Computed values

When CuSiO3 [Pmma] is calculated with PBEsol+D3(BJ) (remark: not the ground state), the highest spin moment of any atom is 0.629 μ_B.

We ran AM05 on Ni8AuInSn2 [P3m1] (at 8 GPa) and found that its density of states N(E) averaged over approximately EF ± 0.4 eV is 0.866 states/eV per atom.

We ran r²SCAN+D3(BJ) on ordered W0.5Mo0.5AsBr [P3m1] (+2% biaxial strain in the (0001) plane, other dimensions held) and found that its electron band mass is 0.60 m_0.

When FeCo10Ni [Pmm2] is calculated with PBEsol, the aggregate compressional wave velocity VP is 6.412 km s⁻¹, the polycrystalline transverse sound velocity is 3.433 km s⁻¹ and the Debye temperature from elastic constants is 522.1 K.